## FrAl(SO4)2 (space group P-3)
DFT-r2SCAN results
ΔE(VB1–VB2): 0.00 eV

## BaZr4Te8 (space group No. 166)
r2SCAN+rVV10 results
mean imaginary part of the interband dielectric function from 800 to 2500 nm: 6.2

## KCa2AcTe4 (space group No. 10)
DFT-HSE06 results
computed smallest direct band-gap energy Eg,dir: 1.69 eV
computed band-gap energy (incl. SOC): 1.44 eV
computed minimum vertical band gap in the presence of SOC: 1.44 eV

## CaSn3S4 (space group No. 65)
DFT-r2SCAN results
volume per atom: 24.4 A^3/atom

## LiAcSi (space group No. 194)
DFT-r2SCAN results
computed band-gap energy (incl. SOC): 0.00 eV

## Ta6Nb5Pt (space group No. 71)
DFT-r2SCAN results
mean Ta Bader volume: 17.5 Å^3
mean Nb Bader volume: 16.7 Å^3
mean Pt Bader volume: 23.1 Å^3

## ZnNi9O10 (space group P-1)
r2SCAN+U results
minimum nickel–oxygen bond distance d_min: 2.08 Å
minimum zinc–oxygen bond distance d_min: 2.11 Å

## LaIr3P (space group No. 107)
DFT-r2SCAN results
electron occupation of the 3p subshell per phosphorus atom: 3.3
barycentre of the filled part of the P 3p band referenced to the Fermi energy: -5.51 eV